Computed values

At the transition-state theory on RPBE with PBEsol's prefactor level, a single cobalt adatom on Ta(110) whose surface layer is a quarter Ti (remark: not checked against measurements; functionals disagree on its spin; the added element's arrangement is assumed) shows an adatom hop rate per path along the easy diffusion direction at 25 °C of 1800 s⁻¹, an adatom hop rate per path along the easy diffusion direction at 100 °C of 120000 s⁻¹, an adatom hop rate per path along the easy diffusion direction at 250 °C of 1.4e+07 s⁻¹ and an adatom hop rate per path along the easy diffusion direction at 400 °C of 1.9e+08 s⁻¹.

According to r2SCAN meta-GGA, an In atom (bonded to 6 O at 2.11 to 2.25 Å) (the higher in coupling of 2 such) in amorphous In-Ga-Zn-O (In:Ga:Zn = 10:1:1) (defect-free, quenched sample 5) (remark: such values missed their lab check, which had only other elements; a learned potential made the glass) has a C_Q(¹¹⁵In) of 153 MHz and an EFG asymmetry parameter η of 0.33.

At the HSE06 hybrid DFT level, Ce on Mg's site in MgAl2O4 spinel (space group Fd-3m) (remark: not checked against measurements) shows a zero-phonon line (ZPL) for electron capture at q = +2 of 4.56 eV, a structural relaxation energy after a defect of charge +2 captures an electron of 1.17 eV, a ⟨ħω⟩ (e⁻ capture, initial q = +2) of 97 meV, a Huang–Rhys factor (lower bound) for electron capture in the +2 charge state of 12.1, a classical barrier for nonradiative electron capture in the +2 charge state of 2.45 eV and an emission maximum assuming radiative electron capture by a center of charge +2 of 3.39 eV.

At the DFT (PBEsol) level, the band of the bend of OH bonded to Si (the higher in wavenumber of 2 such; one mode per cell) at the reacting site before the step O-H* + SiMe3Cl → O-SiMe3* + HCl on amorphous SiO2 with 4.1 OH/nm² (1.5 nm² cell) (remark: not checked against measurements; one small patch, and a learned potential made the glass; rough, from few k-points) shows a per-cell infrared absorption intensity summed over x and y in the surface plane of 180 km/mol.

According to harmonic transition-state theory on r2SCAN+rVV10//rev-vdW-DF2, the reaction Ni(cyclo[CCHCHCHCH])(NO)* → Ni(NO)* + cyclo[CCHCHCHCH]* on Ni-terminated δ-Ni2Si(100) (axes b < a < c) (remark: the same calculation in rev-vdW-DF2 missed its lab check on barriers; an adsorbate's ring lies on the surface, and has nearly left its metal) has a log10(k_1/s⁻¹), forward step, T = 200 °C of 7.1, a log10(k_1/s⁻¹), forward step, T = 300 °C of 8.1 and a log10(k_1/s⁻¹), forward step, T = 400 °C of 8.8.

At the LAK on r2SCAN geometries level, an O atom (bonded to 1 In and 3 Zn; 2.78 Å from the defect) at interstitial H (charge +1; as a hydroxyl; nearest metals Zn at 2.4 Å, Zn at 2.5 Å, Zn at 2.5 Å, In at 2.6 Å and In at 2.7 Å) in amorphous In-Ga-Zn-O (In:Ga:Zn = 5:1:3) (remark: such values missed their lab check; a learned potential made the glass; the structure isn't a minimum in HSE06; includes a lasting rearrangement of the glass) shows a ¹⁷O quadrupole coupling C_Q (eQV_zz/h) of -1.97 MHz.

According to PBEsol ΔSCF on r2SCAN+rVV10 geometries, a surface Hf atom (bonded to 6 O, and to Cl of the adsorbate; 1.3 Å below the adsorbate-free surface's top heavy atom) beside reacted SiMe2Cl2 (split into C2H6ClSi (on O) and Cl (on Hf)) on amorphous HfO2 with 6.7 OH groups/nm² (coverage 0.84 per nm²) (remark: its lab check passed, but had no case like this; one small patch, and a learned potential made the glass; other products may be lower; less sure for a transition metal in a compound) has an E_B(Hf 4f7/2) − E_B(substrate Hf 4f7/2) of 0.80 eV.

According to HSE06 hybrid DFT, C on O's site next to Fe on Ga's site in β-Ga2O3 (space group C2/m) (charge +3, spin 2, on the Ga site with 6 O at a mean 2.00 Å and the O site with 3 Ga at a mean 1.87 Å, about Cs symmetry) has a total carbon spin population of 0.00 electrons, a total iron spin population of 3.67 electrons, a total gallium spin population of 0.03 electrons and a total oxygen spin population of 0.29 electrons.

At the optB88-vdW//rev-vdW-DF2 level, the reaction WH2Cp2* + H* → WH2(Cp)* + CpH* on W(110) (remark: the same calculation in rev-vdW-DF2 missed its lab check; an adsorbate's ring lies on the surface, and has nearly left its metal; the saddle is only one stage's, and another may be higher; the barrier may be far too high, as the path may not begin at the reactant's lowest pose; DFT didn't follow the whole path) shows a transition-state energy relative to the separately adsorbed reactants of 1.26 eV.

According to optB88-vdW//rev-vdW-DF2, the reaction Al(CH3)3I* + Cu* → Al(CH3)2I* + Cu(CH3)* on Cu(111) (remark: the same calculation in rev-vdW-DF2 missed its lab check; an adsorbate has partly split; the path may rise further; only an estimate, as no saddle converged) has a transition-state energy relative to the separately adsorbed reactants of 0.47 eV.

According to HSE06 on r2SCAN geometries, 3.0×10²¹ cm⁻³ Be-doped SiC (polytype 4H, P63mc, C-site dopant fraction 6.25%) (periodic array of neutral dopants, site beside 4 Si (quasi-cubic), at the undoped r2SCAN lattice, site symmetry 3m, no spin-orbit coupling) (remark: not checked against measurements; another form is close in energy, and other methods may prefer it; the valence band edge is ill-defined) has a theoretical average energy of the third-lowest majority-spin impurity band within the band gap, referenced to the valence band maximum of 1.85 eV, a theoretical bottom of the third-lowest majority-spin impurity band in the gap (above the valence band edge) of 0.78 eV, a theoretical top of the third-lowest majority-spin impurity band in the gap (above the valence band edge) of 2.64 eV, an occupancy of the 3rd-lowest majority-spin in-gap impurity band of 22 %, a share on Be of the third-lowest majority-spin impurity band in the gap of 31 % and a share on Be's neighbors of the third-lowest majority-spin impurity band in the gap of 36 %.

At the r2SCAN+rVV10 level, tetragonal (P4mm) PbTiO3(001) sandwiched between short-circuited Ir(001) electrodes (16 cation planes thick, ending in TiO2 below and PbO above, fcc Ir strained to fit the film, abrupt single-domain model, polarized toward the top interface, planes counted from the interface that the polarization points away from) (remark: not checked against measurements) shows a mean QTAIM charge of the cations in cation plane 7 of 2.28 e, a mean QTAIM charge of the cations in cation plane 8 of 1.42 e, a mean QTAIM charge of the cations in cation plane 9 of 2.28 e, a mean QTAIM charge of the cations in cation plane 10 of 1.42 e, a mean QTAIM charge of the cations in cation plane 11 of 2.28 e and a mean QTAIM charge of the cations in cation plane 12 of 1.42 e.

According to HSE06 on r2SCAN geometries, an H atom (of a hydroxyl; nearest O at 0.976 and 2.57 Å; its O has Ga at 2.10 Å (which has 5 O), In at 2.18 Å (5 O), In at 2.32 Å (6 O)) at interstitial H (charge -1; as a hydroxyl; nearest metals Ga at 2.5 Å, Ga at 2.6 Å, In at 2.6 Å, Ga at 2.8 Å and In at 2.8 Å) in amorphous ternary oxide containing indium and gallium in a mole ratio of 1 to 2 (remark: such values missed their lab check, which had only other elements; a learned potential made the glass; metals trap two of the electrons, and in HSE06 such forms are almost never as stable as charge +1; includes a lasting rearrangement of the glass) has a ²H QCC (C_Q) of 0.272 MHz and an EFG asymmetry parameter η of 0.05.

At the PBEsol + Landauer transport level, the Cu-on-Al substitutional defect at a CsCl-type NiAl Σ5 (210)[001] symmetric tilt CSL boundary (1.36 solute atoms per nm²) (remark: the same calculation in r2SCAN missed its lab check on pure metals' clean boundaries; may not be converged) shows a RA_doped − RA_clean of 0.040 fΩ m², a specific resistance (resistance × area) of 0.823 fΩ m², a mean electron reflection probability of 45.7 % and a Landauer conductance per unit area of 0.5555 ×10¹⁵ S/m².

At the r2SCAN+rVV10//rev-vdW-DF2 level, solid C12H37B2N5Si2 (SMILES CN(C)B(N[Si](C)(C)C)N(B(N(C)C)N(C)C)[Si](C)(C)C) (molecular crystal, space group P21/c, 4 formula units per primitive cell) (remark: the same calculation in rev-vdW-DF2 missed its lab check on differences between like compounds) shows a static sublimation energy without vibrational contributions of 121.3 kJ mol⁻¹ and a ΔH_sub(298 K) of 117.5 kJ mol⁻¹.

At the r2SCAN meta-GGA level, a Ga atom (bonded to 4 O at 1.83 to 1.98 Å) in amorphous ternary oxide containing gallium and zinc in a mole ratio of 2 to 1 (defect-free, quenched sample 7) (remark: such values missed their lab check; a learned potential made the glass) shows a C_Q(⁷¹Ga) of 25.5 MHz and an EFG asymmetry parameter η of 0.77.

According to rev-vdW-DF2, H2O2 on Ir(111) in the presence of preadsorbed acac (3.1 ligands/nm²) (1.61 nm² cell, acac: acetylacetonate) (remark: the layer has a lower arrangement that the search missed; the search may have missed a lower arrangement of the layer) has a Bader net charge Q_ads of -0.04 e, a ΔΦ_ads of 0.31 eV and a top harmonic vibrational frequency of the adsorbed species of 3562 cm⁻¹.

At the TASK on r2SCAN geometries level, Sb-site-doped AlSb (F-43m) with 2.7×10²⁰ Ge atoms per cm³ (1.56% of that sublattice) (periodic array of neutral dopants, at the undoped r2SCAN+rVV10 lattice, no spin-orbit coupling) (remark: the same calculation in HSE06 missed its lab check) shows a plasma effective mass of holes (undoped host, rigid bands, same carrier density) of 0.394 m_0 and an unscreened free-carrier plasma energy from rigid emptying of the undoped host's valence bands to the same hole concentration of 0.967 eV.

According to rev-vdW-DF2, the reaction Rh(C2H4)2(Cp)* → Rh(C2H4)2* + (Cp)* on Rh(111) precovered with 1.9 (Cp) per nm² (1.57 nm² cell) (remark: this method missed its lab check on clean surfaces' barriers; the clean surface's value is doubtful; only an estimate, as no saddle converged) has a TS energy shift, covered minus clean surface, gas-referenced of 0.69 eV.

At the r2SCAN ΔSCF on r2SCAN+rVV10 geometries level, a Cl atom (in ClH2Si; bonded to Si, and to Pt of the surface) of the adsorbed product of the step SiH2Cl2 → SiH2Cl* + Cl* on clean Pt(111) (coverage 0.94 per nm²) (remark: its lab check passed, but had no case like this; the program warned about the relaxation's electronic state; the product may have lower forms) shows a Cl 2p3/2 binding energy (referenced to the Fermi level, calibrated to one measured line) of 198.63 eV.

According to ωB97M-V/SMD//B3LYP-D4, the aqueous cleavage of the Si-O bond of Si(OH)3-OB(OH)3⁻ (a cluster model of borosilicate glass) by HO2⁻ (keeping its O-O bond) (3 further explicit waters, etchant at 1 mol/L, associative path) (remark: this method missed its lab check; continuum solvation is poor at so high a charge) has an electronic complexation energy (reactant complex minus separated reactants) of -76.9 kJ mol⁻¹, an electronic energy of the first transition state (Si-O bond formation) relative to the separated reactants of -42.7 kJ mol⁻¹, a relative electronic energy of the adduct intermediate (separated reactants set to zero) of -57.5 kJ mol⁻¹, an E_el(TS2, Si–O breaking and 2 H transfers) − E_el(separated reactants) of -5.8 kJ mol⁻¹ and a relative electronic energy of the product complex (separated reactants set to zero) of -51.1 kJ mol⁻¹.

At the transition-state theory on HSE06-D3(BJ)//r2SCAN+rVV10 level, the reaction Sb(CH3)3(g) → Sb(CH3)2* + CH3* (dissociative adsorption; Sb(CH3)2 goes to the P atom and CH3 to the Ga atom) at the two atoms of one dimer (bare Ga and bare P) on clean GaP(001)-2×4 reconstruction with mixed dimers (2.36 nm² cell) (remark: r2SCAN+rVV10 missed its lab check on barriers) shows a log10(r/s⁻¹) per free site from the gas at 1 Torr and 400 °C of -1.9, a log10(r/s⁻¹) per free site from the gas at 1 Torr and 550 °C of -1.1, a log10(r/s⁻¹) per free site from the gas at 1 Torr and 700 °C of -0.5, a decadic logarithm of the unimolecular rate constant (s⁻¹) for reaction of the adsorbed complex at 400 °C of 0.7, a decadic logarithm of the unimolecular rate constant (s⁻¹) for reaction of the adsorbed complex at 550 °C of 2.8 and a decadic logarithm of the unimolecular rate constant (s⁻¹) for reaction of the adsorbed complex at 700 °C of 4.4.

According to r2SCAN meta-GGA, a Zn atom (bonded to 4 O at 1.95 to 2.02 Å) in amorphous In-Ga-Zn-O (In:Ga:Zn = 2:1:3) (defect-free, quenched sample 4) (remark: such values missed their lab check; a learned potential made the glass) has a ⁶⁷Zn quadrupolar coupling constant C_Q of 13.4 MHz and an EFG asymmetry parameter η of 0.70.

At the DFT (PBEsol) level, tantalum trialuminide (space group #139) (D022 structure, in shear on (110) along [1-11], other stresses relaxed) (remark: the same calculation in r2SCAN missed its lab check; in r2SCAN an instability sets in before the peak) shows a theoretical shear strength at the first true-stress peak of 13.8 GPa.